Calculated properties

An O atom (neighbours Zn at 1.96 Å (which has 4 O), In at 2.11 Å (5 O), In at 2.19 Å (6 O), In at 2.22 Å (6 O)) in amorphous In-Zn oxide (In:Zn = 5:1) (defect-free, quenched sample 3) was studied in DFT-r2SCAN (remark: not checked against measurements; a learned potential made the glass), where its initial-state contribution to the O 1s binding energy shift from the average over O atoms in the defect-free film equals 0.01 eV.
Within LAK on r2SCAN geometries, an O atom (bonded to 1 Ga and 2 Zn; 2.75 Å from the defect) at interstitial H (charge -1; as H on metal; nearest metals Ga at 1.6 Å, Ga at 2.7 Å, Zn at 3.0 Å, Zn at 3.0 Å and Ga at 3.1 Å) in amorphous Ga-Zn-O with Ga:Zn = 2:1 (remark: such values missed their lab check; a learned potential made the glass; usually not the lowest form at this charge) is found to have a ¹⁷O quadrupole coupling constant (C_Q) of 4.75 MHz.
The reaction O-H* + O-Sb(OEt)2* → (O)2Sb(OEt)* + EtOH (later ligand exchange; following O-H* + Sb(OEt)3 → O-Sb(OEt)2* + EtOH; the grafted Sb is bonded to one O of the surface) on OH-terminated amorphous SiO₂ (4.1 OH/nm²) (lateral cell area of 1.45 nm²) was studied in HSE06-D3(BJ)//r2SCAN+rVV10 (remark: not checked against measurements; one patch of a glass that a learned potential made), where its ΔE to the non-interacting products (reaction energy) equals 0.80 eV, its ΔE(ads. products), pre-desorption reaction energy equals 0.66 eV and its desorption energy of the gaseous product equals 0.14 eV.
Within DD-PBE0, H_O (one H on an O site) in amorphous In-Al-Zn oxide with In:Al:Zn = 3:1:2 (mean across sites) (remark: a learned potential made the glass; not checked against measurements; leaves out levels buried in the valence band, so may be too shallow; some of its traps are shallow in r2SCAN, and may ionise in a larger cell) is found to have an occupied Kohn–Sham defect level relative to the CBM, q = -1 of -1.59 eV.
MgZnO₂, Pmc2₁ phase, with 6.25% of Mg replaced by Ta (1.3 × 10^21 cm^-3) (ordered alloy, periodic array of neutral dopants, at the undoped r2SCAN lattice, site symmetry 1) was studied in DFT-r2SCAN (remark: not checked against measurements; another form is close in energy, and other methods may prefer it), where its spin–orbit coupling (SOC) contribution to the Fermi level position above the conduction band bottom for rigid-band filling of the pure host to the same electron density equals 0.000 eV.
Within r2SCAN+rVV10, the reaction N-H* + N-Zr(NMe2)3* → (N)2Zr(NMe2)2* + HNMe2 (later ligand exchange; following N-H* + Zr(NMe2)4 → N-Zr(NMe2)3* + HNMe2; the grafted Zr is bonded to one NH and one NH2 of the surface) on β-phase Si₃N₄(0001) at coverages of 6.0 NH₂ nm⁻² and 6.0 NH nm⁻² (lateral cell size 1.50 nm²) (remark: charges from the smooth valence density) is found to have a Bader charge on the reacting H atom in the transition state of 0.48 e and a Bader charge on the reacting Zr atom in the transition state of 2.42 e.
the gas-phase reaction of ZrCl₄ with (CH₃)₃CNH₂ to form Zr((CH₃)₃CNH)Cl₃ by proton transfer and HCl elimination was studied in PW6B95-D3(BJ)//ωB97X-D3(BJ) (remark: the same calculation in ωB97M-V missed its lab check on transition metals' reaction enthalpies), where its enthalpy of reaction at 298 K equals 60.3 kJ mol⁻¹.
Within RPBE//r2SCAN+rVV10, diamond(111), with one H on each top C atom, after replacing 4.6 H per nm² by Cl (0.88 nm² cell) (remark: r2SCAN+rVV10 missed its lab check on level shifts) is found to have a vacuum-level shift ΔE_vac from the unmodified surface, with the slab-interior potential as reference of 1.49 eV.
Within rev-vdW-DF2//r2SCAN+rVV10, SiHCl₃ on clean AlN(10-10) (intact molecule, surface coverage 1.08 nm^-2) (remark: not checked against measurements; partly dissociated, with a bond stretched by over 18%; at best metastable, as a reacted form is lower in r2SCAN+rVV10) is found to have a ΔE_ads (negative means binding) of -2.74 eV.
Within a mean-field microkinetic model on optB88-vdW//rev-vdW-DF2 (worse than guessing on published processes), AB-type thermal ALD of Rh on the Rh(211) substrate with Rh(acac)(cod) (A) and HCOOH (B) (doses: 10 Pa for 2 s then 100 Pa for 10 s, with 5 s purges, acac: acetylacetonate, cod: 1,5-cyclooctadiene) (remark: this model missed its lab check; every site acts as a step edge in the model; the precursor already loosens a ligand as it lands; the model has no sink for the precursor's carbon, so any that stays limits growth; self-limited growth, with solid C favoured) is found to have a net Rh loading per cycle at T = 300 °C of 0.61 atoms/nm².
a bilayer of HfSSe (S-Hf-Se from the bottom) on HfSSe (Se-Hf-S from the bottom) in AcB CbA stacking (stacking written from the bottom layer up, anion sites capitalized) was studied in DFT (LDA) (remark: not checked against measurements), where its van der Waals gap (distance between facing atomic planes) equals 2.995 Å, its ω_shear (rigid layers) equals 7.1 cm-1 and its out-of-plane rigid-layer mode frequency equals 27.7 cm-1.
a bilayer of WSiGeN4 (N-Ge-N-W-N-Si-N from the bottom) on WSiGeN4 (N-Si-N-W-N-Ge-N from the bottom) in AbBcBbA BcCaCcB stacking (sites lettered from the bottom, anions in capitals) was studied in rev-vdW-DF2 with spin-orbit coupling (remark: not checked against measurements), where its avg. ESP at upper-layer atoms minus avg. ESP at lower-layer atoms equals 80.3 mV.
Within ωB97M-V/C-PCM//B3LYP-D4, the Si(OH)F-Si bond along an edge of a ten-atom silicon cage with H caps, as on Si(100), under aqueous H₂O₂/HCl oxidation (1 mol dm⁻³ preassociated etchant, 3 further water molecules treated explicitly, oxidation in more than one elementary step) (remark: this method missed its lab check; in ωB97M-V/SMD it lies below a neighboring minimum, so is no barrier from that side) is found to have a relative Gibbs free energy of TS1 (Si-O bond forming and 2 H transfers, 25 °C, separated reactants set to zero) of 50.9 kJ mol⁻¹.
A C atom (in C2H6Ga; bonded to 3 H and Ga; one of 2 alike) of reacted GaMe3 (split into C2H6BrGa (with Br from the slab, with no bond to the surface) and CH3 (on Si)) on Si(100)-(2×1), with one Br on each dimer atom (coverage 0.85 per nm²) was studied in HSE06 ΔSCF on r2SCAN+rVV10 geometries (remark: not checked against measurements; other products may be lower), where its EB(C 1s) − EB(C 1s, C bonded to 3 H and Ga in gas-phase GaMe3) equals -0.51 eV.
the aqueous Y–O cleavage intermediate of Y(OH)F(H₂O)-OY(OH)₂(H₂O) (cluster model for Y₂O₃) with HF as the attacking reagent (3 further explicit waters, etchant at 1 mol/L, a path on which the metal first binds the new group; at this point: with the bond whole and a new group other than water on the metal) was studied in B3LYP-D4/C-PCM, where its Y–O distance to the leaving group equals 2.301 Å.
adsorbed AlH(CH₃)₂ on Al-terminated Al₃Ti(110) carrying 15.0 pre-adsorbed F per nm² (lateral cell area: 1.4 nm²) was studied in RPBE//rev-vdW-DF2 (remark: the same calculation in rev-vdW-DF2 missed its lab check on clean surfaces; the surface itself rearranges; an adsorbed state may be short-lived; the layer has a lower arrangement that the search missed; may include a further rebuilding of the surface), where its binding energy to the surface (negative if bound) equals -0.16 eV.
Within PBE0-D3(BJ)/SMD//B3LYP-D4, the Si-N bond-breaking reaction in wet etching of silicon nitride (modeled as a Si(NHSiH₃)₂(NH₂)-NHSiH₃ cluster) by aqueous HF₂⁻ with NH₄⁺ (3 extra explicit H2O, [preassociated etchant] = 1 M, associative mechanism) (remark: this method missed its lab check; probably overstates the barrier, as another protonated group would leave first; ωB97M-V's Si-N barriers are far below those from measured etch rates) is found to have a Gibbs free energy barrier at 25 °C (largest rise from the reactants or any preceding minimum) of 43.2 kJ mol⁻¹ and a log10 of the Eyring rate constant per bond (s⁻¹) at 25 °C and 1 M preassociated etchant of 5.2.
Within ωB97M-V/C-PCM//B3LYP-D4, Ge–O bond cleavage by F⁻ in the germanium silicate cluster model GeF₃-OSi(OH)₃ in aqueous solution (microsolvated by 3 extra waters, 1 mol/L etchant, associative route) (remark: this method missed its lab check; the change with temperature is unreliable) is found to have a log10 of the reaction rate per bond in 1/s from the Eyring equation at 80 °C with 1 M etchant of 7.4.
Within r2SCAN+rVV10, the reaction Si-H + NH3 → Si-NH2 + H2 of one molecule with one Si-H bond in hydrogenated a-Si containing 10 atomic percent hydrogen (represented by H₁₂Si₁₀₈) (at one 1.5 Å bond picked as typical, with the attacked Si bonded to H at 1.50, Si at 2.33, Si at 2.35 and Si at 2.48 Å, and the leaving H to 1 Si, with the molecule beside it, before it reacts) (remark: a learned potential made the glass; other bonds change too; the molecule is no longer intact at the start) is found to have a Bader charge on the attacked Si atom of 0.28 e, a net Bader charge on the departing H of -0.64 e, a Bader charge q of the N from the incoming molecule of -1.44 e and an AIM charge on the hydrogen atom being transferred of 0.48 e.
A C atom (bonded to 3 H and C) of intact adsorbed EtCOOH on Ir(111), with a quarter layer of O in fcc hollows (2×2) (coverage 0.98 per nm²) was studied in RPBE ΔSCF on r2SCAN+rVV10 geometries (remark: its lab check passed, but had no case like this; at best metastable, as a reacted form is lower; the hole is probably overscreened in this small cell), where its BE(C 1s) relative to the Fermi edge with single-line experimental calibration equals 284.95 eV.
A defect pair of a substitutional carbon impurity at the oxygen site and a substitutional beryllium impurity at the gallium site in β-gallium oxide (#12) (most stable configuration of each charge state) was studied in DFT-HSE06 (remark: not checked against measurements), where its shift of the defect formation energy on -1.5% hydrostatic volume change, q = +3, Fermi level pinned at the valence band maximum equals 102 meV, its shift of the defect formation energy on +1.5% hydrostatic volume change, q = +3, Fermi level pinned at the valence band maximum equals -123 meV, its E_form(ε_biax = -2%) − E_form(ε_biax = 0), (001) plane, q = +3, EF = EV equals -225 meV, its E_form(ε_biax = +2%) − E_form(ε_biax = 0), (001) plane, q = +3, EF = EV equals 425 meV, its formation energy change ΔE_form at the VBM for defect charge +3 (uniaxial stress ∥ [100], -1% strain) equals -126 meV and its formation energy change ΔE_form at the VBM for defect charge +3 (uniaxial stress ∥ [100], +1% strain) equals 127 meV.
A substitutional nickel impurity at the molybdenum site in 2H-molybdenum diselenide was studied in r2SCAN+rVV10, where its Bader charge on Ni for defect charge state q = +1 equals 0.43 e, its Bader charge on Ni for defect charge state q = 0 equals 0.38 e, its Bader charge on Ni for defect charge state q = -1 equals 0.38 e and its Bader charge on Ni for defect charge state q = -2 equals 0.37 e.
A defect pair of a substitutional vanadium impurity at the silicon site and a substitutional chlorine impurity at the carbon site in 4H-silicon carbide (#186) (on the quasi-cubic site of C and the quasi-cubic site of Si, net spin 2 μB at charge +2 and 3 μB at charge +1) was studied in HISS (remark: the spin is unsure; from an extrapolated curve; such barriers missed their lab check, and real ones can be far lower), where its classical hole-capture energy barrier from the crossing of the configuration-coordinate curves, initial charge +1 equals 1.66 eV.
An iridium interstitial in zinc-blende gallium arsenide (charge -1, atom: As with 4 Ga at 2.41 to 2.79 Å and 1 Ir at 2.48 Å, 2.5 Å from the defect) was studied in DFT-r2SCAN, where its ground-state Bader charge of As equals -0.59 e and its shift in the QTAIM atomic charge of As from its value in the defect-free crystal equals 0.08 e.
A defect pair of a vacant oxygen site and a substitutional aluminum impurity at the lanthanum site in A-lanthanum oxide (charge -1, spin 1/2, on the O site with 4 La at a mean 2.39 Å, about Cs symmetry, nucleus: La with 7 O at 2.37 to 2.81 Å, 3.91 Å from the atom with the most spin) was studied in PBEsol on HSE06 geometries, where its ∫(ρ↑ − ρ↓) dV over the atom's Voronoi cell equals 0.045 electrons.
Mg- and W-codoped o-ZrO₂ (Pca2₁), Mg at 6.25% and W at 6.25% of the cation sublattice (σ = 0, single SQS configuration, Zr₂₈Mg₂W₂O₆₄) was studied in r2SCAN+rVV10, where its effective coordination number of O equals 3.3 and its average length of bonds to O equals 2.120 Å.
Within r2SCAN+rVV10 on rescaled rev-vdW-DF2 geometries, substitutional Br at the Ru site 4.2 Å below the Al/Ru-terminated RuAl(110) surface (remark: the same calculation in rev-vdW-DF2 missed its lab check on pure metals; the slab may have a lower magnetic state) is found to have an energy to replace one ruthenium atom with bromine, referred to gaseous HBr less half a molecule of H₂ and to solid ruthenium of 3.83 eV.
A substitutional technetium impurity at the magnesium site in rock-salt magnesium oxide (M_tot = 1 μ_B at q = 0, M_tot = 0 μ_B at q = -1) was studied in DFT-HSE06, where its mass-weighted atomic displacement between the relaxed 0 and -1 charge states equals 1.13 amu^½ Å and its maximum displacement of any atom between the q = 0 and q = -1 geometries equals 0.09 Å.
Within RPBE, Sn at the Ir/TaN coincidence phase boundary, (111) plane of Ir against the Ta-terminated (0001) plane of WC-type TaN (one impurity atom per 1.02 nm², near-coincidence match of 16:13 surface cells, in-plane rotation 13.9°, misfit accommodated by straining TaN 2.7% and 2.7%) (remark: the same calculation in r2SCAN missed its lab check; an idealized interface, with no sites tried inside the TaN; the conductor would break within itself first) is found to have a Rice-Wang embrittlement energy per solute atom, signed negative for embrittlers and positive for cohesion enhancers, solute ending up on the Ir fracture surface of -1.75 eV.
V_O with added H near the a-HfO₂/a-Al₂O₃ interface (0.1 Å from interface 1 on the amorphous Al₂O₃ side) was studied in HISS (remark: one site in one model; the defect moves or rebonds away from this site; a lower structure may be missing; the passivant doesn't stay bonded at the defect; not checked against measurements), where its dissociation energy for release of a free H atom, EF = E_VBM of a-HfO₂ equals 6.26 eV.
Within HSE06-D3(BJ)//r2SCAN+rVV10 with a ωB97M-V cluster correction, the reaction CH2CH(CH3)2* → H* + CH2C(CH3)2(g) (β-hydride elimination; the group's β H atom goes to the Ge atom that bore the alkyl) at the two atoms of one dimer (Ge-CH2CH(CH3)2 and Ge-H) on otherwise hydrogen-covered germanium (001)-(2×1) surface (lateral cell area of 2.56 nm²) (remark: not checked against measurements) is found to have a ΔE to the non-interacting products (reaction energy) of 1.44 eV, a ΔE(ads. products), pre-desorption reaction energy of 1.12 eV and a desorption energy of the gaseous product of 0.33 eV.
Within r2SCAN molecular dynamics, the recoil ejection of AlF from the surface of initially clean Al(111) with 7.3 F atoms added per nm² (outward-normal kick to the whole AlF group incl. shared ligands, 7 Al-Al and 1 F-Al bonds to the surface, Al 4.69 Å below the highest atom, 0.83 nm² cell, 0 K, single trajectory at 5.364 eV recoil) is found to have a perpendicular kinetic energy E⊥ of AlF at 12.7 fs of 4.62 eV, a perpendicular kinetic energy E⊥ of AlF at 23.1 fs of 3.71 eV, a perpendicular kinetic energy E⊥ of AlF at 37.01 fs of 2.72 eV, a perpendicular kinetic energy E⊥ of AlF at 53.89 fs of 1.88 eV, a perpendicular kinetic energy E⊥ of AlF at 74.13 fs of 1.24 eV and a perpendicular kinetic energy E⊥ of AlF at 97.78 fs of 0.83 eV.